DFT results

1. Pt1 Rh2 Zr5 (#69), Fe dopant on a Rh site (Fe_Rh), 1 in every 8 substituted: r²SCAN+rVV10 (remark: doubtful: it includes the strain energy of another functional's geometry) substitution energy E_sub 1.70 eV
2. O7 Si2 V2 (#12), In dopant on a Si site (In_Si), 1 in every 6 substituted: DFT-HSE06 (remark: doubtful: the cell isn't fully relaxed) substitution energy E_sub 5.65 eV
3. O5 Ta2 (#65), Ir dopant on a Ta site (Ir_Ta), 1 in every 8 substituted: rev-vdW-DF2 (remark: doubtful: it includes the strain energy of another functional's geometry) substitution energy E_sub 8.94 eV
4. As2 Ga5 In1 P4 (#21), Sn dopant on a Ga site (Sn_Ga) (site 1 of 3), 1 in every 10 substituted: TM (remark: doubtful: it includes the strain energy of another functional's geometry) substitution energy E_sub 1.42 eV
5. Heusler HfNi2Al (Fm-3m), Ga substituting for Hf, 1 in 8: DFT-HSE06 substitution energy E_sub 0.79 eV
6. NiAs-type AlAs (#194), Hg dopant on an Al site (Hg_Al), 1 in every 18 substituted: DFT-HSE06 (remark: doubtful: it includes the strain energy of another functional's geometry) substitution energy E_sub 2.02 eV
7. Mg1 Mo3 S4 (#2), Se dopant on a S site (Se_S) (site 3 of 4), 1 in every 16 substituted: DFT (LDA) (remark: doubtful: it includes the strain energy of another functional's geometry) substitution energy E_sub 0.58 eV
8. As1 Bi1 Se1 (#62), Sn dopant on an As site (Sn_As), 1 in every 8 substituted: PET-MAD-S 1.6 (machine-learned potential) substitution energy E_sub 0.36 eV
9. NaCl-type ScSe, Al dopant on a Sc site (Al_Sc), 1 in every 16 substituted: DFT-HSE06 (remark: doubtful: it includes the strain energy of another functional's geometry) substitution energy E_sub 2.32 eV
10. Pb6 S1 Se1 Te4 (#1), Al dopant on a Pb site (Al_Pb) (next to 2 S and 4 Te), 1 in every 18 substituted: DFT-r2SCAN (remark: doubtful) substitution energy E_sub 0.24 eV
11. Ni1 Pt1 W6 (#123), Mn dopant on a Ni site (Mn_Ni), 1 in every 4 substituted: PET-OMat-S (machine-learned potential) (remark: doubtful: it relaxed to a cell whose proportions differ from the given one's by over 8%) substitution energy E_sub 0.49 eV
12. Ag1 Mg1 Zn2 (#139), Ga dopant on a Zn site (Ga_Zn), 1 in every 16 substituted: DFT-HSE06 substitution energy E_sub 0.08 eV